First-principles data

Q: What does r2SCAN give for Mg2O7Pa2 (Fd-3m, #227)?
A: The volume per atom is 12.6 Å³/atom.

Q: What does r2SCAN+rVV10 give for Ba2BiC (I-42d, #122)?
A: The volume per atom is 34.2 Å³/atom.